Calculated properties

CoPtO$_{2}$ in R-3m, Ag-for-Pt substitution (AgPt), sublattice concentration 1/7 / DFT-PBEsol / substitution energy E$_{sub}$ 0.8 eV
CaSiO$_{3}$ in Cmcm / DFT-r2SCAN / bulk modulus B$_{0}$ 212 GPa [experimental value: CaSiO3 (perovskite, Pm-3m): bulk modulus = 246 GPa (298 K, extrapolated to zero pressure (unquenchable phase), K0' fixed at 4, XRD compression)]
OsCoF$_{6}$ in R-3, (11-20) surface, film thickness 7.8 Å / HISS / magnetization M 0.8 μ_B/atom
CuPtCo in P4mm, (110) surface, film thickness 5.7 Å / DFT-r2SCAN / magnetization M 0.8 μ_B/atom
NbWIrO9 in P3, neutral O interstitial, 36-atom cell / DFT-HSE06 / N(E) within ~0.4 eV of E$_{F}$ 0.146 states/eV per atom
InBiSe$_{3}$ in Pnma, (100) surface, film thickness 9.8 Å / DFT-HSE06 / VBM depth below vacuum 6.5 eV
cubic perovskite SrFeO3 in Pm-3m, neutral O vacancy, 35-atom cell, from the pure elements / DFT-r2SCAN / defect formation energy 1.6 eV
RuMoV in P4/nmm / DFT-PBEsol / V/N 14 Å3/atom
Pb$_{8}$S$_{3}$SeTe$_{4}$ in R-3m, neutral Te monovacancy (VTe) (site 1 of 2), 32-site supercell, all Δμ = 0 relative to the elemental phases / DFT (LDA) (remark: doubtful: it includes the strain energy of another functional's geometry) / defect formation energy 2.5 eV
Zn$_{2}$Ag$_{8}$SrBa in P-6m2 / DFT-r2SCAN / elastic modulus C$_{33}$ 112.3 GPa / elastic modulus C$_{44}$ 20.88 GPa / energy of mixing ΔE$_{mix}$ (reference states: SrAg$_{4}$Zn and BaAg$_{4}$Zn, both in space group P-6m2) 0.283 meV per atom / ν$_{VRH}$ 0.341 / longitudinal acoustic velocity (polycrystalline average) 3.526 km s⁻¹ / transverse wave speed c$_{T}$ in a polycrystalline solid 1.732 km s⁻¹
Zr$_{4}$Hf$_{4}$Sc$_{3}$ in Immm / DFT-r2SCAN / N(E) within ~0.4 eV of E$_{F}$ 1.295 states/eV per atom
Sr3Au2Ga4 in C2/m / DFT-PBEsol / formation enthalpy -0.6 eV per atom
MnZr$_{10}$Sb$_{5}$ in C2 / DFT (LDA) / N(E) within ~0.4 eV of E$_{F}$ 0.887 states/eV per atom / spin polarisation near the Fermi level -1.28 % / maximum spin magnetic moment on a single atom 3.053 μB
Ir$_{5}$W$_{4}$Ta in P4/mmm, (110) surface, film thickness 5.9 Å / v2-sregTM / N(E) within ~0.2 eV of E$_{F}$ 0.961 states/eV per atom
MoTa$_{2}$Ti$_{6}$ in P-3 / SevenNet-l3i5 (machine-learned potential) (remark: doubtful) / formation enthalpy 0.0 eV per atom
Sn$_{2}$NiAuPd in P3m1, (11-20) surface, film thickness 4.4 Å / DFT-PBEsol / specific surface energy 1.0 J m-2